DFT results

Compound  Symmetry  System  Method  Result
O5 Ta1 V1  Cmcm  -  DFT-PBEsol  density ρ 4.638 g/cm^3; ⟨d$_{NN}$⟩ 1.811 Å; lattice constant a 7.010 Å; b lattice parameter 8.979 Å; unit-cell parameter c 7.096 Å; average distance from the V site to its 5 nearest neighbors 1.779 Å
Si1 Sn1  R3m  under biaxial strain of -2% in the (0001) plane  DFT-PBE  calculated energy band gap 0.47 eV